Calculated properties

Crystal & Symmetry & System & Method & Remark & Hole mass (harmonic mean over directions) [m_e] \\
\hline
ZrGeSiN4 & Imma & -0.5% biaxial strain in the (001) plane & r2SCAN meta-GGA & doubtful & 0.690 \\
AuCs$_{4}$O$_{2}$RbS & P4/mmm & - & HSE06 hybrid DFT & doubtful & 1.746 \\